First-principles data

At the one-shot HSE06 on r2SCAN+rVV10 orbitals and geometries level, a freestanding (111)-oriented cubic Fm-3m ZrO2 thin film with a thickness of 5 cation layers (bare, held to its symmetry) (remark: not checked against measurements; keeps its phase only while its symmetry is held; the k-mesh can miss a band edge) shows an E_vac − E_VBM averaged over both surfaces of 7.92 eV, a mean of the top- and bottom-surface EAs of 2.67 eV and a theoretical electronic band gap (counting any surface states) of 5.25 eV.
At the one-shot HSE06 on r2SCAN+rVV10 orbitals and geometries level, a free-standing (100) film of 2 cation layers cut from polar orthorhombic (Pca21) HfO2 (polar axis c, with 2 × (O replaced by 2 F) on each face per 25 Å² cell) (remark: this method missed its lab check; the k-mesh can miss a band edge) shows an IP (bulk VBM, average of both sides) of 10.45 eV.
According to one-shot HSE06 on r2SCAN+rVV10 orbitals and geometries, a freestanding Hf0.5Zr0.5O2 membrane with (112) faces and 8 cation layers, derived from the tetragonal P42/nmc polymorph (indexed on a 3.6 × 3.6 × 5.2 Å cell, Hf and Zr in alternate planes, with 1 × (3 O replaced by 2 N) on each face per 37 Å² cell) (remark: this method missed its lab check; it may have no barrier to the lower form; only metastable; the k-mesh can miss a band edge) has an ionisation energy from the bulk band edge (face with the higher vacuum level) of 7.01 eV and an IE from the bulk valence band edge (lower-E_vac face) of 6.93 eV.